Computed values

* orthorhombic SmVO₃(100) surface, terminated by 2 O over Sm, from the bulk band edges: DFT-HSE06 (remark: 4f levels left out) VBM depth below vacuum 5.13 eV
* 1H-CaAlSi, Va_Al× defect, under aluminum-rich conditions: DFT-r2SCAN formation enthalpy 0.78 eV
* MoO(PO₄) (P4/n), Va_O× defect, 2c site (0.25, 0.25, 0.71), under O-rich conditions: r2SCAN+U+rVV10 formation enthalpy 3.39 eV
* Hf₂MnFe₃(0001) surface (R-3m), terminated by half a layer of Hf over Mn and, on the other side, terminated by half a layer of Hf over 3 Fe: DFT-r2SCAN mean specific surface energy 2.62 J m-2, mean direction-averaged surface stress (tensile positive) 1.5 N/m
* ScAl₇N₈ (Cm), Al_N defect, 4b site (0.03, 0.26, 0.18): DFT-HSE06 (remark: further charges may be stable) ZPL of the conduction-band-to-defect transition (initial charge state +3) 2.75 eV, relaxation energy for electron capture in charge state +3 0.61 eV, average phonon energy ⟨ħω⟩ for electron trapping at a defect of charge +3 65 meV, lower bound on the Huang–Rhys factor S for electron capture in charge state +3 9.4, classical energy barrier to non-radiative electron capture by the defect in charge state +3 1.86 eV, vertical emission energy for radiative electron capture by the +3 state 2.14 eV
* güggenite (Cu₂MgO₃), Cu and Mg on each other's sites, charge: 0: DFT-r2SCAN total energy change on exchanging the positions of two nearby atoms 0.82 eV
* AlNb₀.₇₅Ta₀.₂₅O₄ (C2/m), random alloy: DFT-r2SCAN formation energy from the elements -3.12 eV atom⁻¹
* TiNb₄In(110) surface (Cmmm), terminated by half a layer of In over Nb: DFT-r2SCAN surface energy 2.17 J m-2